Calculated properties

Formula & Case & Theory & Remark & ΔE$_{rxn}$ (separated reactants → adsorbed products) [eV] \\
\hline
OH-terminated amorphous HfO$_2$ (6.7 OH nm⁻²) & reaction HfCl4 → HfCl3* + Cl* at a full inhibitor layer of FC6H4NH2 (bound by FC6H4NH2 + OH* → C6H5NF* + H2O; 3.3 per nm²), 1.19 nm² of surface per supercell & HSE06-D3(BJ)//r2SCAN+rVV10 & not checked against measurements; one patch of a glass that a learned potential made & -2.08 \\